With r²SCAN+rVV10, we obtain for a free-standing (100) film of 8 cation layers cut from anatase (I41/amd) TiO2 (2×1 cell, with 7 H2O taken up on each face per 72 Å² cell) (remark: not checked against measurements) an effective coordination number in cation layer 1 (counted from the surface, mean of both faces) of 5.5, an effective coordination number in cation layer 2 (counted from the surface, mean of both faces) of 5.9, an effective coordination number in cation layer 3 (counted from the surface, mean of both faces) of 5.9 and an effective coordination number in cation layer 4 (counted from the surface, mean of both faces) of 6.0. Calculations on a free-standing (100) slab of polar orthorhombic (Pca21) HfO2 with 4 cation layers (polar axis c, in-plane lattice relaxed, with areas as cut, bare) with r²SCAN+rVV10 (remark: not checked against measurements; the film left that phase as it relaxed, and what it became depends on the search) yield an effective coordination number in cation layer 1 (counted from the surface, mean of both faces) of 5.2 and an effective coordination number in cation layer 2 (counted from the surface, mean of both faces) of 6.3. With r²SCAN+rVV10, we obtain for a free-standing (100) slab of antipolar orthorhombic (Pbca) ZrO2 with 3 cation layers (indexed on a 10.1 × 5.3 × 5.1 Å cell, bare) (remark: not checked against measurements; it may have no barrier to the lower form; only metastable) an effective coordination number in cation layer 1 (counted from the face with the higher vacuum level) of 4.4, an effective coordination number in cation layer 2 (counted from the face with the higher vacuum level) of 6.6 and an effective coordination number in cation layer 3 (counted from the face with the higher vacuum level) of 5.2. With r²SCAN+rVV10, we obtain for a free-standing (101) slab of polar orthorhombic (Pca21) Hf0.5Zr0.5O2 with 8 cation layers (polar axis c, Hf and Zr in alternate planes, with 1 H2O taken up on each face per 37 Å² cell) (remark: not checked against measurements; it may have no barrier to the lower form; only metastable) an effective coordination number in cation layer 1 (counted from the polarization's positive face) of 5.8, an effective coordination number in cation layer 2 (counted from the polarization's positive face) of 6.3, an effective coordination number in cation layer 3 (counted from the polarization's positive face) of 6.6, an effective coordination number in cation layer 4 (counted from the polarization's positive face) of 6.5, an effective coordination number in cation layer 5 (counted from the polarization's positive face) of 6.3 and an effective coordination number in cation layer 6 (counted from the polarization's positive face) of 6.5. Calculations on a free-standing (10-10) film of 12 cation layers cut from α (corundum, R-3c) Al2O3 (indexed on a 4.8 × 4.8 × 13.0 Å cell, with 3 × (O replaced by NH) on each face per 62 Å² cell) with r²SCAN+rVV10 (remark: not checked against measurements) yield an effective coordination number in cation layer 1 (counted from the surface, mean of both faces) of 3.9, an effective coordination number in cation layer 2 (counted from the surface, mean of both faces) of 5.3, an effective coordination number in cation layer 3 (counted from the surface, mean of both faces) of 5.5, an effective coordination number in cation layer 4 (counted from the surface, mean of both faces) of 5.8, an effective coordination number in cation layer 5 (counted from the surface, mean of both faces) of 5.8 and an effective coordination number in cation layer 6 (counted from the surface, mean of both faces) of 5.8.